DFT results

Q: What does DFT-r2SCAN give for Rb3LuBrCl5 (P1)?
A: The average high-frequency dielectric constant is 2.436 and the long-wavelength index of refraction (isotropic average) is 1.561.

Q: What does DFT-PBEsol give for Rb2CAs2 (C2/m)?
A: The average high-frequency dielectric constant is 4.364 and the long-wavelength index of refraction (isotropic average) is 2.089.

Task: estimate the DFT-PBEsol result for ZnCdInPN4 (Pc) (remark: doubtful).
Answer: average high-frequency dielectric constant 6.279 and long-wavelength index of refraction (isotropic average) 2.506

Q: What does r²SCAN+D3(BJ)-ATM give for GaBAl4N6 (Cm)?
A: The average high-frequency dielectric constant is 4.590 and the long-wavelength index of refraction (isotropic average) is 2.143.

Task: estimate the DFT-r2SCAN result for ZnCd4SSe4 (Imm2) (remark: doubtful).
Answer: average high-frequency dielectric constant 6.357 and long-wavelength index of refraction (isotropic average) 2.521

Task: estimate the SOGGA11 result for SnC (P4_2/mnm) (remark: doubtful).
Answer: average high-frequency dielectric constant 9.454 and long-wavelength index of refraction (isotropic average) 3.075

Q: What does AM05 give for CsTlHfF6 (P312)?
A: The average high-frequency dielectric constant is 2.169, the long-wavelength index of refraction (isotropic average) is 1.473 and the n_e − n_o is -0.086.

Q: What does DFT-r2SCAN give for CdPb5Se6 (C2/m) (remark: doubtful)?
A: The average high-frequency dielectric constant is 15.31 and the long-wavelength index of refraction (isotropic average) is 3.913.

In experiments on Mg2SiO4 (forsterite, Pnma), the refractive index is 1.63 (at 589 nm, single value) and the size of the birefringence is 0.035 (at 589 nm, gamma minus alpha).
Q: What does AM05 give for Mg2SiO4 (I-42d)?
A: The average high-frequency dielectric constant is 2.761, the long-wavelength index of refraction (isotropic average) is 1.662 and the n_e − n_o is -0.011.

Q: What does DFT-r2SCAN give for Au2AlGaS4 (I-4) (remark: doubtful)?
A: The average high-frequency dielectric constant is 7.617 and the long-wavelength index of refraction (isotropic average) is 2.760.

Task: estimate the DFT-r2SCAN result for BaSr2CaSe3S (Pm).
Answer: average high-frequency dielectric constant 4.729 and long-wavelength index of refraction (isotropic average) 2.175

Q: What does DFT-r2SCAN give for KNaLi2Be4Sb4 (C2/m) (remark: doubtful: this method may have relaxed the cell to another structure than the given one)?
A: The average high-frequency dielectric constant is 9.200.

In the lab, unstrained C (diamond, Fd-3m) shows an electronic permittivity of 5.66 (square of refractive index) and a refractive index of 2.42 (at 514.5 nm).
Q: What does DFT (LDA) give for C (Fd-3m) (biaxially strained by +3% in the (110) plane)?
A: The average high-frequency dielectric constant is 5.911 and the long-wavelength index of refraction (isotropic average) is 2.431.

Q: What does DFT-PBEsol give for AgBC4P3N (R3m)?
A: The average high-frequency dielectric constant is 3.563, the long-wavelength index of refraction (isotropic average) is 1.888 and the n_e − n_o is -0.233.

Q: What does r²SCAN+D3(BJ) give for Li3Cl2At (Imm2) (biaxially strained by +2.4% in the (001) plane)?
A: The average high-frequency dielectric constant is 2.919 and the long-wavelength index of refraction (isotropic average) is 1.708.

Q: What does DFT-PBEsol give for Li2BaSrSb2 (P-3m1) (remark: doubtful)?
A: The average high-frequency dielectric constant is 10.56 and the long-wavelength index of refraction (isotropic average) is 3.249.